Computed values

When the reaction O-H* + MoOF4 → O-MoOF3* + HF at a full inhibitor layer of (dimethylamino)trimethylsilane (bound by SiMe3(NMe2) + H* → SiC3H9* + C2H7N; 2.8 per nm²), less one molecule per cell, on amorphous SiO2 surface with an OH density of 4.1 nm⁻² (lateral cell area 1.45 nm², under 10 Pa of gas) is calculated with transition-state theory on r2SCAN+rVV10 (remark: not checked against measurements; one patch of a glass that a learned potential made; the slab has a lower form; with estimated vibrations), the log10 of the net turnover frequency in s⁻¹ at 250 °C, neglecting competing reactions is -1.5, the log10 of the net turnover frequency in s⁻¹ at 400 °C, neglecting competing reactions is -1.2 and the log10 of the net turnover frequency in s⁻¹ at 550 °C, neglecting competing reactions is -0.9.